Simulation summary

We ran DFT-PBEsol on Nb_6 cluster on the clean m-HfO₂(-111) surface (most stable configuration found, no reaction with the surface) (remark: the same calculation in r2SCAN+rVV10 missed its lab check) and found that its energy per atom relative to the bulk metal is 1.88 eV, its energy to split into adsorbed clusters of 4 and 2 atoms is 3.27 eV and its energy to split into adsorbed clusters of 3 and 3 atoms is 2.73 eV.
We ran rev-vdW-DF2 on Co_6 adsorbed on TMS-functionalized α-cristobalite SiO₂(101) (2.4 O-TMS and 2.4 OH groups per nm²) (most stable configuration found, no reaction with the surface) (remark: the same calculation in r2SCAN+rVV10 missed its lab check; may include a change of the surface itself; an atom lies within the surface; a lower flat form between the capping groups may have been missed; rests on an intact structure that is metastable against reacting with the surface; the flat form may be barely stable, or a saddle; the flat form isn't level) and found that its energy per atom relative to the bulk metal is 2.24 eV, its binding energy per atom against free atoms (positive if bound) is 2.93 eV, its energy to split into adsorbed clusters of 4 and 2 atoms is 3.69 eV and its energy to split into adsorbed clusters of 3 and 3 atoms is 3.69 eV.
When a 3-atom Zn cluster on bare C54-TiSi2(001) (lowest form found, including any reaction with the surface) is calculated with r2SCAN+rVV10 (remark: this method missed its lab check; it reacts with the surface, and a lower structure may well be missing; the thin slab distorts; the surface is metastable, as it has a lower form), the energy per atom relative to the bulk metal is 0.01 eV and the binding energy per atom against free atoms (positive if bound) is 1.67 eV.